crystal & symmetry & system & method & ionization potential [eV] \\
\hline
CdSnZnO3 (0 1 0) & P21/m, no. 11 & 6.6 Å thick & r²SCAN+D3(BJ) & 4.99 \\
CdHg3Te4 & R3m & (11-20) surface, 11.5 Å film & r²SCAN & 5.16 \\
Ga2PAs & - & (110)-oriented film, thickness ≈ 10 Å, Sb substituted for the outermost As & SOGGA & 4.59 \\
YInSe3 & R3c & (11-20) surface, 10.6 Å film & r²SCAN & 6.21 \\
K2CdGeSe4 & I-4 & (100) surface, 7.5 Å film & HISS & 6.22 \\
Cs2MgBr4 (1 0 0) & I4/mmm, no. 139 & 10.7 Å thick & GGA-PBEsol & 5.44 \\
Cd3ZnS3Se (0 1 0) & Cm, no. 8 & 8.1 Å thick & HISS & 7.00 \\
BaAlSiF (1 0 0) & P4/nmm, no. 129 & 4.2 Å thick & HISS & 4.07 \\
SrGeN2 & P21/c & (001) surface, 13.1 Å film & HSE12s+SOC & 3.86 \\
CaMgP2Se6 & R3 & sheet, 3 layers & MGGAC & 6.92 \\
SrMg2F6 (11-20) & P-31m, no. 162 & 10.5 Å thick & GAM & 8.29 \\
CsSnF2Br & Cm & (010) surface, 7.1 Å film & HSE & 6.21 \\